{"compound": "Ag₄TiSn₃Te₈", "space_group": "R3̄m", "method": "r2SCAN", "remark": "the magnetic order is undecided", "maximum local magnetic moment [μB]": 0.81, "μ_0M_s [T]": 0.02, "abs((N_↑ − N_↓)/(N_↑ + N_↓)) at E_F [%]": 3, "ferromagnetic stabilization energy relative to the lowest competing magnetic order [meV per magnetic atom]": 2}
{"compound": "Fe₃GaSe₂", "space_group": "P6₃/mmc", "method": "r2SCAN", "remark": "the magnetic order is undecided", "maximum local magnetic moment [μB]": 3.14, "μ_0M_s [T]": 0.88, "abs((N_↑ − N_↓)/(N_↑ + N_↓)) at E_F [%]": 69, "ferromagnetic stabilization energy relative to the lowest competing magnetic order [meV per magnetic atom]": 0.0}
{"compound": "UHf3C4", "space_group": "I-43m", "method": "r2SCAN", "remark": "the magnetic order is undecided", "maximum local magnetic moment [μB]": 0.20, "μ_0M_s [T]": 0.00, "abs((N_↑ − N_↓)/(N_↑ + N_↓)) at E_F [%]": 0.00, "ferromagnetic stabilization energy relative to the lowest competing magnetic order [meV per magnetic atom]": -1}
{"compound": "Nb₂FeB₂", "space_group": "P4/mbm", "method": "r2SCAN", "maximum local magnetic moment [μB]": 2.34, "μ_0M_s [T]": 0.00, "abs((N_↑ − N_↓)/(N_↑ + N_↓)) at E_F [%]": 0.00, "ferromagnetic stabilization energy relative to the lowest competing magnetic order [meV per magnetic atom]": -50}